Computed values

| Formula | Symmetry | Method | Field gradient Vzz (Hg) [×10²¹ V/m²] | Field gradient's asymmetry (Hg) |
|---|---|---|---|---|
| HgSrSiS4 | Ama2 | r2SCAN+rVV10 | -27.2 | 0.17 |